Calculated properties

Ge3N4 (P63/m), β-Si3N4-type structure, in shear on (01-10) along [0001], other stresses relaxed
functional: RPBE
true shear stress (at 21% shear strain): 11.2 GPa
true shear stress (at 21.4% shear strain): 11.1 GPa
true shear stress (at 21.9% shear strain): 10.7 GPa

trimolybdenum silicide (Mo3Si) (Pm-3n, #223), Sb diffusion by exchange with a vacancy, on Mo's site, paired with a vacancy of Mo, rich limits set by the pure elements or spontaneous vacancies, ignoring other compounds
functional: r²SCAN
remark: this method missed its lab check; an upper bound; diffusion in real samples may be far faster
activation energy of diffusion with equilibrium vacancies (Mo-rich): 3.60 eV
activation energy of diffusion with equilibrium vacancies (Si-rich): 3.16 eV